First-principles data

an antiparallel bilayer of H-MoTe2 in AbA CbC stacking (sites lettered from the bottom, anions in capitals) was studied in r2SCAN+rVV10 (remark: not checked against measurements), where its Ev(K) vs. top-surface vacuum level equals -5.074 eV, its VBM weight on layer 1 from the bottom equals 50 %, its VBM weight on layer 2 from the bottom equals 50 %, its K-valley conduction band edge Ec relative to the vacuum level on the upper side equals -3.903 eV, its projected weight of the lowest-energy conduction band state on layer 1 from the bottom equals 50 % and its projected weight of the lowest-energy conduction band state on layer 2 from the bottom equals 50 %.

an antiparallel bilayer of BN in Ab Cb stacking (stacking sequence read from the bottom up, capital letters denote anions) was studied in rev-vdW-DF2 (remark: not checked against measurements), where its E_VBM − E_vac (top side) equals -6.014 eV and its vacuum-aligned CBM (top-side vacuum reference) equals -1.905 eV.